Crystal	System	Method	Magnetic moment within the SiCl3's atomic spheres (at 185.59 fs) [μB]
(111)-oriented Si slab with one Si-H bond per top atom, to which 5.2 HCl per nm² is then added	recoil ejection of SiCl3 from the surface, 6.102 eV center-of-mass recoil of SiCl₃ along the outward normal, with its Si atom 1.72 Å below the highest atom and 1 Si-Si bond to the substrate, cell area 1.15 nm², T = 0 K, one trajectory	r²SCAN molecular dynamics	0.00